Simulation summary

DFT-PBEsol gives Ir5Rh4 (#139) a density of states within about 0.2 eV of the Fermi level of 0.985 states/eV per atom, a shear modulus (Hill average) of 212.1 GPa, a Young's modulus (Hill average) of 528.8 GPa, an elastic constant C11 of 656.1 GPa, an elastic constant C12 of 151.0 GPa and an elastic constant C13 of 237.4 GPa.
optB86b-vdW predicts that the (110) surface of Cu2SnS2Se (Cmc21) (5.8 Å film) (remark: doubtful: it includes the strain energy of another functional's geometry) has a surface energy of 0.54 J/m2.
DFT-PBEsol predicts that a Ti-for-Ta substitution (site 3 of 3) in ordered Ta0.75Nb0.25Mo (#123) (1 out of 12) has a density of states within about 0.4 eV of the Fermi level of 0.749 states/eV per atom.
optB88-vdW predicts that diamond (C) has a theoretical band gap of 4.32 eV. Experiment gives C (Fd-3m) a band gap of 5.6 eV (diamond, 300 K).